Simulation summary

A neutral lanthanum-on-gold antisite (LaAu) (site 2 of 3) in Au6La (C2/c, #15) (28-site supercell, μ_Au at the Au-rich limit) was studied in DFT-HSE06 (remark: doubtful: it includes the strain energy of another functional's geometry), where its ΔE_f equals 2.43 eV.

Within OFR2, a neutral missing gallium atom (VGa) in SnGaCa (P63/mmc, #194) (relative to the pure elements, supercell of 36 atoms) (remark: doubtful: it includes the strain energy of another functional's geometry) is found to have a ΔE_f of 0.97 eV.

Within DFT-HSE06, a neutral missing lead atom (VPb) in PbSe3 (Pnma, #62) (32-site supercell, μ_Pb at the Pb-rich limit) (remark: doubtful: it includes the strain energy of another functional's geometry) is found to have a ΔE_f of 2.11 eV.

A neutral missing nitrogen atom (VN) (site 1 of 5) in Al3Ga2N5 (R3m, #160) (relative to the pure elements, supercell of 40 atoms) was studied in MACE-MPA-0 (machine-learned potential), where its ΔE_f equals 3.59 eV.

A neutral missing scandium atom (VSc) in AlIrSc2 (P4/mmm, #123) (relative to the pure elements, supercell of 32 atoms) was studied in SCAN+rVV10 (remark: doubtful: it includes the strain energy of another functional's geometry), where its ΔE_f equals 2.70 eV.

A neutral missing lead atom (VPb) (site 2 of 4) in Pb4S3Se (Cmmm, #65) (relative to the pure elements, supercell of 32 atoms) was studied in DFT-r2SCAN, where its ΔE_f equals 2.67 eV.

A neutral missing indium atom (VIn) in SnIn2Ag8 (P-1, #2) (relative to the pure elements, supercell of 33 atoms) was studied in DFT-HSE06 (remark: doubtful: it includes the strain energy of another functional's geometry), where its ΔE_f equals 0.75 eV.

A neutral Mg vacancy (next to 12 Mg) in Mg14NbBi (P-6m2) (48-atom cell, from the pure elements) was studied in r2SCAN+SOC (remark: doubtful: it includes the strain energy of another functional's geometry), where its ΔE_f equals 0.66 eV.

Neutral interstitial cadmium (Cd_i) in Pd3CdO4 (Pm-3n, #223) (relative to the pure elements, supercell of 32 atoms) was studied in PET-OMat-S (machine-learned potential), where its ΔE_f equals 3.92 eV.

A neutral missing lithium atom (VLi) (next to 4 Li and 4 Tl) in TlLi3 (Fm-3m, #225) (32-site supercell, μ_Li at the Li-rich limit) was studied in SevenNet-0 (machine-learned potential), where its ΔE_f equals 0.74 eV.

A neutral missing niobium atom (VNb) (4-fold site) in Nb5BaO8 (P4/m, #83) (relative to the pure elements, supercell of 28 atoms) was studied in SevenNet-l3i5 (machine-learned potential), where its ΔE_f equals 3.70 eV.

A neutral Ti vacancy (8-fold site) in Ti3MnPd4 (P4/mmm) (32-atom cell, from the pure elements) was studied in SevenNet-0 (machine-learned potential), where its ΔE_f equals 1.58 eV.

A neutral Te interstitial in GeSb2Te4 (Pbam) (28-atom cell, from the pure elements) was studied in rev-vdW-DF2, where its ΔE_f equals 0.29 eV.

A neutral Ar interstitial in Sr2Ta5O9 (P4/mmm) (32-atom cell, from the pure elements) was studied in DFT-r2SCAN, where its ΔE_f equals 6.66 eV.

Within r2SCAN+SOC, a neutral germanium-on-rhodium antisite (GeRh) (site 2 of 3) in Rh4MgSr2Ge3 (P-4m2, #115) (relative to the pure elements, supercell of 30 atoms) (remark: doubtful: it includes the strain energy of another functional's geometry) is found to have a ΔE_f of 2.01 eV.

Within MACE-MPA-0 (machine-learned potential), neutral interstitial rubidium (Rb_i) in Ru2NaRb3O8 (P-3m1, #164) (relative to the pure elements, supercell of 28 atoms) is found to have a ΔE_f of 1.24 eV.